Calculated properties

r2SCAN meta-GGA predicts that CsCl-type RhZr has a bulk modulus of 175 GPa.

MACE-MPA-0+D3(BJ) (machine-learned potential) gives WMoTe4 (P-6m2) a bulk modulus of 47 GPa.

GFN1-xTB (tight binding) predicts that Ga4PAs2Sb (Cm) has a bulk modulus of 59 GPa.

PET-OMat-S (machine-learned potential) predicts that Hf₃N₄Ti₃ (R32) has a bulk modulus of 209 GPa.

optB88-vdW gives Cs3Sr (Pm-3m) a bulk modulus of 4 GPa.

SevenNet-0 (machine-learned potential) gives Cl₆VZr (Fm3̄m) (remark: not the ground state) a bulk modulus of 31 GPa.

PET-OMat-S+D3(BJ) (machine-learned potential) predicts that Al₃SSe₂ (Cm) has a bulk modulus of 29 GPa.

SevenNet-l3i5 (machine-learned potential) gives C₃Si₂Sn (P3m1) a bulk modulus of 149 GPa.

DFT (PBE) gives Ca₃GeP (Pm3̄m) a bulk modulus of 36 GPa.

DFT (PBE) predicts that B1 MgO has a bulk modulus of 149 GPa. In the lab, it shows a bulk modulus of 162.2 GPa (298 K, isothermal).

SevenNet-0 (machine-learned potential) gives CdMgS₄Zn₂ (Cm) a bulk modulus of 60 GPa.

DFT (PBE) gives ZrRu3C (Pm-3m) a bulk modulus of 261 GPa.